HSE06 predicts that Ac₃GeKTe₃ (I4₁32) has a calculated direct band gap of 0.79 eV. PBEsol predicts that the (100) surface of La3CTe (Pnma) has a work function Φ of 2.9 eV. r2SCAN+rVV10 gives chalcopyrite GaInSb₂(101) surface a specific surface energy of 0.7 J/m^2. r2SCAN+rVV10 gives Zr6TaIn3C6Bi2 (P-3m1) a Wulff-averaged surface energy of 0.60 J/m^2, a largest {hkl} Wulff area fraction of 78 %, a flatness of the equilibrium crystal shape of 6.86 and an elongation ratio of the Wulff shape of 1.